Simulation summary

HISS predicts that a (010)-oriented In2AlNP2 surface in Imm2 (7.9 Å film) has a theoretical direct band gap of 1.174 eV.